Simulation summary

With transition-state theory on optB88-vdW//r²SCAN+rVV10, we obtain for the reaction RuO3(OH)* + H2 → RuHO2(OH)2* on TiN(111), with a full layer of O in the places of the next N, and H on one O in three, carrying the product of O-H* + RuO4 → O* and (RuO4·H)* (10 Pa gas pressure, 0.93 nm² cell) (remark: not checked against measurements; the reference surface relaxed to a lower form) a log10 of the reverse rate constant in s⁻¹ (250 °C) of 2.0.

Calculations on the reaction C4H11OSi* + H2 → SiMe3(OMe) + H* at a full inhibitor layer of methoxytrimethylsilane (bound by SiMe3(OMe) → SiC4H11O* + ½ H2; 2.6 per nm²) on Mo(110) (clean surface) (10 Pa gas pressure, 1.54 nm² cell) with transition-state theory on r²SCAN+rVV10 (remark: this method missed its lab check on layers' densities and losses; a barrierless path may exist; a higher saddle may lie on the way; a lower path may exist; the saddle covers only part of the step) yield a log10 of the reverse rate constant in s⁻¹ (250 °C) of 8.6 and a log10 of the reaction probability per collision (250 °C) of -3.5.

Calculations on the reaction [C2H5O]* + MoCl5 → Cl* + [C2H5O]MoCl4 at a full inhibitor layer of ethanol (bound by EtOH + OH* → C2H5O* + H2O; 3.4 per nm²) on a-MoO3 surface (4.1 OH nm⁻²) representing the native oxide of molybdenum (10 Pa gas pressure, 1.46 nm² cell) with transition-state theory on r²SCAN+rVV10 (remark: not checked against measurements; from a constrained structure, not a true saddle; in the adsorbed product the ligand only bridges to the surface; one patch of a glass that a learned potential made; the products lie above the transition state; with estimated vibrations) yield a log10 of the reverse rate constant in s⁻¹ (400 °C) of 11.3.

Calculations on the reaction MoOCl4 → MoOCl3* + Cl* at a full inhibitor layer of acetic acid (bound by AcOH → C2H3O2* + ½ H2; 7.4 per nm²) on bare W(110) (1.48 nm² cell, gas at 10 Pa) with transition-state theory on r²SCAN+rVV10 (remark: not checked against measurements; each molecule is taken to wait as the bound ion; from a constrained structure, not a true saddle; the inhibitors move aside, over an unknown barrier; the top may be a constrained point on the way into the layer; with estimated vibrations) yield a log10 of the reverse rate constant in s⁻¹ (400 °C) of 1.9.

Calculations on the reaction HfCl4 → HfCl3* + Cl* at a full inhibitor layer of trimethoxy(propyl)silane (bound by Si(nPr)(OMe)3 + H* → SiC5H13O2* + CH4O; 2.5 per nm²) on a-HfO2 slab with 6.7 surface OH per nm² (10 Pa gas pressure, 1.19 nm² cell) with transition-state theory on r²SCAN+rVV10 (remark: not checked against measurements; from a constrained structure, not a true saddle; in the adsorbed product the ligand only bridges to the surface; one patch of a glass that a learned potential made; the top may be a constrained point on the way into the layer; with estimated vibrations) yield a log10 of the reverse rate constant in s⁻¹ (250 °C) of 4.4.

With transition-state theory on rev-vdW-DF2//r²SCAN+rVV10, we obtain for the reaction MoCl5 → MoCl4* + Cl* at a full inhibitor layer of trimethoxy(propyl)silane (bound by Si(nPr)(OMe)3 + H* → SiC5H13O2* + CH4O; 2.3 per nm²) on hydroxylated m-ZrO2(-111) with 4.5 × 10¹⁴ bridging OH/cm² (10 Pa gas pressure, 1.33 nm² cell) (remark: not checked against measurements; a higher saddle may lie on the way; a surface atom is drawn up, over an unknown barrier; from a constrained structure, not a true saddle; other bonds change too; with estimated vibrations) a log10 of the reverse rate constant in s⁻¹ (400 °C) of -4.9.

Calculations on the reaction O-H* + Hf(NMe2)4 → O-Hf(NMe2)3* + HNMe2 (Hf(NMe2)4 = tetrakis(dimethylamido)hafnium) at a full inhibitor layer of 2,2,6,6-tetramethyl-3,5-heptanedione (enol) (bound by Hthd + OH* → C11H19O2* + H2O; 1.4 per nm²), less one molecule per cell, on a-SiO2 slab with 4.1 surface OH per nm² (10 Pa gas pressure, 1.45 nm² cell) with transition-state theory on HSE06-D3(BJ)//r²SCAN+rVV10 (remark: not checked against measurements; from a constrained structure, not a true saddle; one patch of a glass that a learned potential made; other bonds change too; the slab has a lower form; with estimated vibrations) yield a log10 of the reverse rate constant in s⁻¹ (250 °C) of -11.4.

Calculations on the reaction Hf(OiPr)4 → Hf(OiPr)3* + OiPr* (Hf(OiPr)4 = tetraisopropoxohafnium) at a full inhibitor layer of acetylacetone (enol) (bound by Hacac → C5H7O2* + ½ H2; 2.7 per nm²), less one molecule per cell, on bare Cu(111) (1.48 nm² cell, gas at 10 Pa) with transition-state theory on optB88-vdW//r²SCAN+rVV10 (remark: not checked against measurements; a product has no bond to the surface, and might desorb; from a constrained structure, not a true saddle; the inhibitors move aside, over an unknown barrier; with estimated vibrations) yield a log10 of the reverse rate constant in s⁻¹ (250 °C) of -3.4.

With transition-state theory on optB88-vdW//r²SCAN+rVV10, we obtain for the reaction Ru(acac)2(CO)2 → Ru(acac)(CO)2* + acac* (with further changes of bonds; Ru(acac)2(CO)2 = bis(acetylacetonato)dicarbonylruthenium) on clean (001) surface of C54-TiSi2 (10 Pa gas pressure, 1.57 nm² cell) (remark: r2SCAN+rVV10 missed its lab check on sticking probabilities; a higher saddle may lie on the way; a lower, reacted state exists; crowded by its periodic images; its electronic state is in doubt; other bonds change too; the slab has a lower form) a log10 of the reverse rate constant in s⁻¹ (250 °C) of 4.5.

Calculations on the reaction Ru(EtCp)2 → C14H17Ru* + H* (by C-H scission; Ru(EtCp)2 = bis(ethylcyclopentadienyl)ruthenium) at a full inhibitor layer of benzenethiol (bound by PhSH → C6H5* + S* + ½ H2; 1.9 per nm²), less one molecule per cell, on bare Ru(0001) (1.57 nm² cell, gas at 10 Pa) with transition-state theory on r²SCAN+rVV10 (remark: not checked against measurements; an unconfirmed saddle; no path to this product was searched; the inhibitors move aside, over an unknown barrier; with estimated vibrations) yield a log10 of the reverse rate constant in s⁻¹ (250 °C) of -0.1.

Calculations on the reaction O-H* + TiCl4 → O-TiCl3* + HCl on Cu2O(100) with 5.6 bridging OH per nm² (a model of copper's native oxide) (1.43 nm² cell, gas at 10 Pa) with transition-state theory on r²SCAN+rVV10 (remark: this method missed its lab check on sticking probabilities; other bonds change too; with estimated vibrations) yield a log10 of the reverse rate constant in s⁻¹ (250 °C) of 5.4.

Calculations on the reaction N-H* + Mo(NMe2)4 → N-Mo(NMe2)3* + HNMe2 (Mo(NMe2)4 = tetrakis(dimethylamido)molybdenum) at a full inhibitor layer of acetic acid (bound by AcOH + NH2* → C2H3O2* + NH3; 4.3 per nm²), less one molecule per cell, on amorphous Si3N4 surface with 4.3 NH2 nm⁻² and 4.3 NH nm⁻² (10 Pa gas pressure, 1.16 nm² cell) with transition-state theory on r²SCAN+rVV10 (remark: not checked against measurements; its edge-sharing tetrahedra may be unusually reactive; its electronic state is in doubt; one patch of a glass that a learned potential made; the slab has a lower form; with estimated vibrations) yield a log10 of the reverse rate constant in s⁻¹ (250 °C) of 0.0.

With transition-state theory on r²SCAN+rVV10, we obtain for the reaction MoF5* + H2 → MoHF4* + HF on AlN(0001) with θ(NH2) = 0.75 and θ(NH3) = 0.25 on top-layer Al, holding the chemisorbed fragment from N-H* + MoF6 → N-MoF5* + HF (10 Pa gas pressure, 1.00 nm² cell) (remark: not checked against measurements; a lower path may exist; the adsorbed by-product has given its proton to another atom; the polar slab has an unscreened field; the precursor's own reaction is doubtful; the reference surface relaxed to a lower form) a log10 of the reverse rate constant in s⁻¹ (250 °C) of 9.9.

Calculations on the reaction O-H* + MoOCl4 → O-MoOCl3* + HCl at a full inhibitor layer of bis(dimethylamino)dimethylsilane (bound by SiMe2(NMe2)2 + H* → SiC4H12N* + C2H7N; 1.8 per nm²), less one molecule per cell, on a-Al2O3 slab with 7.2 surface OH per nm² (10 Pa gas pressure, 1.11 nm² cell) with transition-state theory on HSE06-D3(BJ)//r²SCAN+rVV10 (remark: not checked against measurements; one patch of a glass that a learned potential made; other bonds change too; the slab has a lower form; with estimated vibrations) yield a log10 of the reverse rate constant in s⁻¹ (400 °C) of 5.6, a Arrhenius activation energy of desorption of the gaseous product (400 °C) of 0.24 eV and a log10 of the rate constant of desorption of the gaseous product in s⁻¹ (400 °C) of 12.4.

Calculations on the reaction MoCl5 → MoCl5* (between the inhibitors) at a full inhibitor layer of acetylacetone (enol) (bound by Hacac → C5H7O2* + ½ H2; 2.7 per nm²) on Co(0001) (clean surface) (10 Pa gas pressure, 1.47 nm² cell) with transition-state theory on rev-vdW-DF2//r²SCAN+rVV10 (remark: not checked against measurements; each molecule is taken to wait as the bound ion; from a constrained structure, not a true saddle; other bonds change too; the inhibitors move aside, over an unknown barrier; the top may be a constrained point on the way into the layer; with estimated vibrations) yield a log10 of the reverse rate constant in s⁻¹ (400 °C) of 1.6.